Calculated properties

PdRu3Zr8 (P4/mmm, No. 123) | r2SCAN | lowest zone-center optical phonon frequency (negative if imaginary): 41.19 cm⁻¹
Au2CdSnS4 (I-42m) | SevenNet-0 (machine-learned potential) (remark: doubtful: it relaxed to a cell whose proportions differ from the given one's by over 8%) | lowest zone-center optical phonon frequency (negative if imaginary): -45.22 cm⁻¹
HgPbSeTe (Pmm2, No. 25) | PET-OMat-S (machine-learned potential) | lowest zone-center optical phonon frequency (negative if imaginary): 20.79 cm⁻¹
C6H8N3S5Re (P-1, No. 2) | HSE06+D3(BJ) | lowest zone-center optical phonon frequency (negative if imaginary): 31.74 cm⁻¹